Computed values

| compound | symmetry | case | functional | result |
|---|---|---|---|---|
| orthorhombic ThPd | Pnma | - | DFT (r2SCAN) | D_calc 11.51 g cm⁻³; energy above the convex hull of competing phases -35 meV/atom; cohesion energy 5.79 eV atom⁻¹; density of states at the Fermi energy 0.83 per eV per atom |
| trigonal Zr₆CN₂ | P3̄1m | - | DFT (r2SCAN) | V/N 16.7 A^3/atom |
| Cd2GeO4 | R-3 | - | the study of doping limits (r2SCAN, against HSE06's band edges) | p-type pinning level E_pin − E_VBM 2.01 eV |
| monoclinic Cs₂Sr₃Cl₈ | C2/m | - | r2SCAN+rVV10 | modulus of rigidity (G) 3 GPa; elastic modulus 9 GPa |
| Sc8Ga7RhF48 | R-3 | no spin | r2SCAN+U | V/N 13.3 A^3/atom |
| orthorhombic BaYAgSe₃ | Cmcm | - | DFT (r2SCAN) | D_calc 5.80 g cm⁻³; energy above the convex hull of competing phases -15 meV/atom; cohesion energy 4.58 eV atom⁻¹ |
| triclinic MgS₂O₇ (magnesium pyrosulfate) | P1̄ | - | r2SCAN+rVV10 | B0 33 GPa |
| monoclinic ScMg₁₁Zn | C2/m | - | DFT (r2SCAN) | V/N 22.1 A^3/atom |
| tetragonal Li₂BaSnTe₄ | I4̄2m | - | DFT (r2SCAN) | D_calc 4.75 g cm⁻³; energy above the convex hull of competing phases -11 meV/atom; cohesion energy 3.26 eV atom⁻¹ |
| monoclinic Na₅SbO₅ | C2/m | - | DFT (r2SCAN) | V/N 12.9 A^3/atom |
| monoclinic Ga₂AlTe₃ | C2/m | - | DFT (r2SCAN) | D_calc 4.66 g cm⁻³; energy above the convex hull of competing phases -1 meV/atom; cohesion energy 3.14 eV atom⁻¹ |
| Bi2MgO6 | P42/mnm | (213) surface | DFT (r2SCAN) | valence band maximum below the vacuum level 6.31 eV |
| triclinic AuHf₆Mo₁₁O₄₈ | P1 | - | r2SCAN+rVV10 | B0 36 GPa |
| Zn3SeS2 | P3m1 | - | DFT (r2SCAN) | V/N 20.6 A^3/atom |
| Mo5Mn6Si8 | Pnma | (100) surface | RPBE | RPBE adsorption energy of CO -1.44 eV |
| tetragonal YTe₂ | P4/nmm | - | r2SCAN+rVV10 | D_calc 6.59 g cm⁻³; energy above the convex hull of competing phases 40 meV/atom; cohesion energy 4.49 eV atom⁻¹; density of states at the Fermi energy 0.16 per eV per atom |